PbHg4Se4Te (space group I-4m2, tetragonal), lattice parameters set to CdHg4Se4Te values
functional: HISS
calculated Eg^dir: 0.854 eV

Ba2AlTaO6 (space group Fm-3m, cubic)
functional: QSGW
calculated Eg^dir: 6.390 eV

HgTlBiSnBr4 (space group Cm, monoclinic)
functional: HSEsol
calculated Eg^dir: 1.345 eV

InAsO3 (space group R3m, rhombohedral)
functional: WC
calculated Eg^dir: 3.072 eV